HfO2 (P42/nmc), Al on Hf's site | DD-RSH-CAM | off-centre displacement of the Al atom at charge +1 0.30 Å